| Crystal | Space group | Case | Functional | Remark | Result |
|---|---|---|---|---|---|
| Mg4Pd2GaAl | P-6m2 | (11-20) surface, 10.9 Å film | r2SCAN+SOC | - | density of states within about 0.2 eV of the Fermi level 0.486 states/eV per atom |
| (11-20) C3 W2 Zr2 surface | R-3m | thickness t = 7.8 Å | HSE12s | doubtful: the cells may differ in a second way, such as a distortion that only some of them made, so their differences needn't come from the stated change | density of states within about 0.2 eV of the Fermi level 0.147 states/eV per atom |
| Mo3 Re2 S10 | Cm | sheet, 2L | rVV10 | - | density of states within about 0.2 eV of the Fermi level 0.327 states/eV per atom |
| Hf2ZrNbN4 | R-3m | - | MS-B86bl | - | density of states within about 0.2 eV of the Fermi level 0.337 states/eV per atom |
| (100) Co1 Pt1 W2 surface | I4/mmm | thickness t = 5.6 Å | r2SCAN | doubtful | density of states within about 0.2 eV of the Fermi level 1.047 states/eV per atom |
| (110) Co1 Cu3 Sc4 surface | P4/mmm | thickness t = 4.5 Å | PBEsol | - | density of states within about 0.2 eV of the Fermi level 0.927 states/eV per atom; largest spin moment on one atom 0.000 μB |
| (110) Ag1 Au1 In1 Y1 surface | F-43m | thickness t = 4.9 Å | r2SCAN | - | density of states within about 0.2 eV of the Fermi level 0.532 states/eV per atom |
| Zr2PdGe2 | P4/mbm | (100) surface, 13.2 Å film | v2-sregTM | - | density of states within about 0.2 eV of the Fermi level 0.630 states/eV per atom |